Calculated properties

Hf2Te3Se5 (Pm) / HISS / computed band gap 0.0 eV